Computed values

L12 Ni<sub>3</sub>In | rVV10 | lowest optical phonon frequency at Γ (imaginary shown as negative) 124.7 1/cm
rhombohedral In<sub>5</sub>As<sub>2</sub>P<sub>3</sub> (R3m) | PBEsol | G<sub>H</sub> 29.44 GPa | isotropic Young's modulus in the Voigt–Reuss–Hill (VRH) scheme 76.20 GPa | elastic stiffness constant C<sub>11</sub> 107.2 GPa | elastic stiffness constant C<sub>12</sub> 42.52 GPa | elastic stiffness constant C<sub>13</sub> 35.24 GPa | elastic stiffness constant C<sub>33</sub> 114.6 GPa
AlInO2 (I4mm) | HISS | calculated E<sub>gap</sub> 3.83 eV
monoclinic TiSn<sub>3</sub>S<sub>8</sub> (P2/m) | LDA | calculated E<sub>gap</sub> 0.00 eV
tetragonal Nb<sub>5</sub>VSn<sub>2</sub> (P-4m2) | r²SCAN+SOC | formation energy from the elements -0.18 eV per atom
Al3Cu3NbTa (P4mm), (001) plane strained biaxially by -1.5% | PBEsol | density of states within about 0.2 eV of the Fermi energy 0.509 states/eV per atom | energy relative to the unstrained structure 4.498 meV/atom | mean biaxial stress (tension positive) -3.404 GPa
orthorhombic As<sub>2</sub>Se<sub>5</sub> (Fdd2) | r2SCAN (remark: without LO-TO splitting) | highest Γ-point phonon frequency 297 1/cm
antifluorite Rh<sub>2</sub>As | r2SCAN | lowest optical phonon frequency at Γ (imaginary shown as negative) 220.2 1/cm | dimensionless electron–phonon coupling λ<sub>el</sub>-ph 0.162 | mean free path of electrons at 300 K 23.30 nm
Rb2KTlI4 (P2/m) | N12 | formation energy from the elements -1.23 eV per atom
cubic Ca<sub>2</sub>Sn | PET-OMAD-S (machine-learned potential) | mean atomic volume 34.7 Å³ per atom
tetragonal ScTi<sub>2</sub>InC (P4/mmm) | r2SCAN | density of states within about 0.2 eV of the Fermi energy 0.623 states/eV per atom
AlB2-type ScZn<sub>2</sub> | HSE12s | calculated E<sub>gap</sub> 0.00 eV